DFT results

Within DFT-LDA, tetragonal TiNb2Ru3(110) surface (P4/mmm) (10.7 Å thin film) (remark: doubtful: it includes the strain energy of another functional's geometry) is found to have a γ_surf of 2.72 J/m2.

Within DFT (PBEsol), cubic ScZrNi2(110) surface (Fm-3m) (11.1 Å thin film) is found to have a γ_surf of 1.53 J/m2.

Within TM, rhombohedral BaZrP2(11-20) surface (R-3m) (3.9 Å thin film) (remark: doubtful: it includes the strain energy of another functional's geometry) is found to have a γ_surf of 0.73 J/m2.

Within optB88-vdW, tetragonal IrIn5(100) surface (I4/mcm) (7.1 Å thin film) (remark: doubtful: it includes the strain energy of another functional's geometry) is found to have a γ_surf of 0.66 J/m2.

Within r2SCAN meta-GGA, tetragonal RhNi3(100) surface (I4/mmm) (7.1 Å thin film) (remark: doubtful: it includes the strain energy of another functional's geometry) is found to have a γ_surf of 2.43 J/m2.

orthorhombic BaMgO2(010) surface (Pnma) (6.9 Å thin film) was studied in HSE06 hybrid DFT (remark: doubtful: it includes the strain energy of another functional's geometry), where its γ_surf equals 0.72 J/m2.

Within DFT (PBEsol), cubic Fr2NiCl6(110) surface (Fm-3m) (7.3 Å thin film) is found to have a γ_surf of 0.11 J/m2.

Within HSE06 hybrid DFT, monoclinic SnZnGe2O6(001) surface (C2/c) (10.6 Å thin film) (remark: doubtful: it includes the strain energy of another functional's geometry) is found to have a γ_surf of 0.47 J/m2.

Within optB88-vdW, tetragonal NbVB(100) surface (I4/mmm) (4.9 Å thin film) (remark: doubtful: it includes the strain energy of another functional's geometry) is found to have a γ_surf of 3.38 J/m2.

Within r2SCAN meta-GGA, the (100) surface of NbNi8 (I4/mmm) (7.5 Å film) (remark: doubtful) is found to have a γ_surf of 2.52 J/m2.

The (110) surface of MoNi2Zn (P4/mmm) (7.4 Å film) was studied in HSE06 hybrid DFT (remark: doubtful: it includes the strain energy of another functional's geometry), where its γ_surf equals 2.24 J/m2.

Within HSE06 hybrid DFT, the (110) surface of Zr2FeIn (P4/mmm) (6.7 Å film) (remark: doubtful: it includes the strain energy of another functional's geometry) is found to have a γ_surf of 1.50 J/m2.

The (010) surface of LuSeO3F (P21/m) (6.9 Å film) was studied in r2SCAN+D4 (remark: doubtful: it includes the strain energy of another functional's geometry), where its γ_surf equals 0.56 J/m2.

Within AM05, monoclinic Au3GaSn(010) surface (P21/m) (8.4 Å thin film) (remark: doubtful: it includes the strain energy of another functional's geometry) is found to have a γ_surf of 0.95 J/m2.

tetragonal Y3Te2Se(100) surface (I4/mmm) (8.4 Å thin film) was studied in DFT (PBEsol), where its γ_surf equals 0.85 J/m2.

Within HSE06 hybrid DFT, the (100) surface of ZrTaN3 (Pnma) (8.6 Å film) is found to have a γ_surf of 1.10 J/m2.

hexagonal KZnP(11-20) surface (P-6m2) (8.1 Å thin film) was studied in HSE06 hybrid DFT, where its γ_surf equals 0.52 J/m2.

Within MACE-MPA-0 (machine-learned potential), the (100) surface of Pt4Pd3 (Immm) (4.1 Å film) is found to have a γ_surf of 1.83 J/m2.

Within HSE06 hybrid DFT, rhombohedral Sc4IrCo2(0001) surface (R-3m) (14.2 Å thin film) (remark: doubtful: it includes the strain energy of another functional's geometry) is found to have a γ_surf of 1.07 J/m2.

Within r2SCAN meta-GGA, the (110) surface of BaIrIn2 (Cmcm) (12.3 Å film) is found to have a γ_surf of 0.94 J/m2.

Within BEEF-vdW, tetragonal LaPd6Te2(100) surface (I4mm) (6.2 Å thin film) (remark: doubtful: it includes the strain energy of another functional's geometry) is found to have a γ_surf of 0.86 J/m2.

Within SevenNet-0 (machine-learned potential), tetragonal Pt2Ni3Al5(110) surface (P4/mmm) (8.3 Å thin film) is found to have a γ_surf of 1.06 J/m2.

Within HSE06 hybrid DFT, the (100) surface of ZrNbNO3 (P21) (10.0 Å film) is found to have a γ_surf of 1.24 J/m2.

Within DFT (PBEsol), orthorhombic ordered In0.8Ga0.2As0.4Sb0.6(100) surface (Imm2) (6.7 Å thin film) is found to have a γ_surf of 0.48 J/m2.